Simulation summary

With SCAN, we obtain for a film, in (010) orientation, of MoW (about 9 Å thick ({110} on the underlying cubic axes)) a D(E) averaged from about 0.2 eV below to about 0.2 eV above E_F of 0.771 states/eV per atom.
Calculations on an isolated sheet of TaS2 [R-3m] (1 layer) with rev-vdW-DF2 yield a D(E) averaged from about 0.2 eV below to about 0.2 eV above E_F of 0.526 states/eV per atom.
Calculations on a (100)-oriented surface of Al5GaAs6 [C2/m] (13.4 Å film) with r2SCAN meta-GGA (remark: doubtful) yield a D(E) averaged from about 0.2 eV below to about 0.2 eV above E_F of 0.217 states/eV per atom.
Calculations on a film, in (11-20) orientation, of TaC (about 11 Å thick, with Si for the outermost C) with r²SCAN+SOC yield a D(E) averaged from about 0.2 eV below to about 0.2 eV above E_F of 0.671 states/eV per atom.
With DFT-LDA, we obtain for Cd2SSe [R-3m] (remark: doubtful) a D(E) averaged from about 0.2 eV below to about 0.2 eV above E_F of 0.153 states/eV per atom.
Calculations on a (100) film of RhCo (about 8 Å thick ({0001} on the underlying hexagonal axes), with Ni for the outermost Co) with DFT (PBE) yield a D(E) averaged from about 0.2 eV below to about 0.2 eV above E_F of 1.458 states/eV per atom, an electron spin polarization in an energy window around E_F of -12.90 % and a highest spin magnetic moment among all atomic sites of 1.924 μB.
With PBE+D3(BJ), we obtain for CuO [P42/mmc] a D(E) averaged from about 0.2 eV below to about 0.2 eV above E_F of 0.553 states/eV per atom and an average v_F of 2.995 10⁵ m/s.
With DFT (PBEsol), we obtain for a (100)-oriented surface of Si3CGe2 [I-4m2] (5.4 Å film) a D(E) averaged from about 0.2 eV below to about 0.2 eV above E_F of 0.425 states/eV per atom.
Calculations on a (110)-oriented surface of TiHf3CN3 [P4mm] (11.3 Å film) with DFT (PBE) (remark: doubtful) yield a D(E) averaged from about 0.2 eV below to about 0.2 eV above E_F of 0.311 states/eV per atom.
With DFT (PBE), we obtain for Ni2TiBaSb2 [R3m] a D(E) averaged from about 0.2 eV below to about 0.2 eV above E_F of 0.434 states/eV per atom.
With r²SCAN+rVV10, we obtain for L12 Pt3Ag a D(E) averaged from about 0.2 eV below to about 0.2 eV above E_F of 0.855 states/eV per atom and an average v_F of 4.478 10⁵ m/s.
With DFT (PBE), we obtain for a (10-11) film of Te (about 15 Å thick, with Se for the outermost Te) a D(E) averaged from about 0.2 eV below to about 0.2 eV above E_F of 0.506 states/eV per atom.
With DFT (PBE), we obtain for the (111) surface of AuGa2 [Fm-3m] (7.0 Å film) a D(E) averaged from about 0.2 eV below to about 0.2 eV above E_F of 0.385 states/eV per atom.
With WC, we obtain for CoZn [P63/mmc] a D(E) averaged from about 0.2 eV below to about 0.2 eV above E_F of 1.069 states/eV per atom, an electron spin polarization in an energy window around E_F of -63.47 % and a highest spin magnetic moment among all atomic sites of 1.410 μB.
Calculations on ZrHfSe6 [Pm] with PBE+D3(BJ) yield a D(E) averaged from about 0.2 eV below to about 0.2 eV above E_F of 0.121 states/eV per atom.
With DFT (PBE), we obtain for SrIn3 [P6_3/mmc] (remark: doubtful) a D(E) averaged from about 0.2 eV below to about 0.2 eV above E_F of 0.474 states/eV per atom.